Computed values

[DFT (PBEsol)] Ge4 Nb3 Ta1 Y2 in C222 (remark: doubtful: it relaxed to a cell whose proportions differ from the given one's by over 8%): cell volume per atom = 19.0 Å^3/atom